Calculated properties

Within DFT (r2SCAN), Na3WO3F3 [R3] is found to have an average volume per atom of 13 Å^3/atom. Within DFT (PBEsol), CoNi14In7 [Amm2] is found to have an average volume per atom of 14 Å^3/atom. WNiB2 (tungsten nickel boride) [Pnma] was studied in DFT (LDA), where its calculated density equals 12.41 g/cm^3 and its D(E_F) equals 0.23 per eV per atom. Within DFT (r2SCAN), BaCd2P2 (barium cadmium phosphide) [P63/mmc] is found to have an average volume per atom of 26 Å^3/atom. Experimentally, V2O3 (R-3c) has a density of 4.87 g/cm³ (293 K). V2O3 [C2/c] was studied in r²SCAN+U, where its calculated density equals 4.91 g/cm^3. Within DFT (r2SCAN), Ga3P4H3 [R3m] is found to have a formation enthalpy of -0.3 eV atom⁻¹. parascandolaite (potassium trifluoromagnesate) was studied in hybrid DFT (HSE06), where its calculated bandgap equals 9.5 eV. Experiment gives GaP0.5As0.5 (alloy, F-43m) a smallest direct gap of 2.04 eV (polycrystal, 1e+17 carriers per cm³, 300 K, electroreflectance). chalcopyrite Ga2AsP [I-42d] was studied in hybrid DFT (HSE06), where its calculated minimum direct energy gap equals 2.06 eV.